At the SevenNet-l3i5 (machine-learned potential) level, the (001) surface of LuNbO4 (lutetium orthoniobate) (P2/c) (thickness t = 10.5 Å) shows a γ_surf of 0.8 J/m2. At the GGA-PBEsol level, a neutral Si vacancy (site 7 of 9) in GeSi3 (P3m1) (36-atom cell) shows an average outward breathing displacement of the defect's nearest neighbours of -0.272 angstrom and a greatest distance moved by any host atom of 0.522 angstrom.